First-principles data

When rhombohedral titanium tantalum niobium carbide (Ti$_3$TaNb$_3$C$_7$) in R3m, #160 is calculated with DFT (r2SCAN), the formation energy per atom is -0.88 eV atom⁻¹.